When cubic In$_{2}$O$_{3}$ (space group Ia-3) in which Se replaces 1.04% of the O atoms (4.8×10²⁰ cm⁻³) (neutral dopants in a periodic supercell, undoped r2SCAN lattice parameters, without SOC) is calculated with r²SCAN (remark: not checked against measurements), the calculated Ē_IB − E$_{VBM}$ of the lowest in-gap impurity band is 0.30 eV, the calculated bottom of the lowest impurity band in the gap, above the valence band edge is 0.18 eV, the calculated upper edge of the lowest in-gap impurity band above the VBM is 0.43 eV, the filling of the lowest impurity band in the gap is 100 %, the Se site-projected fraction of the lowest impurity band in the gap is 25 % and the Se neighbor projection of the lowest in-gap impurity band is 8 %.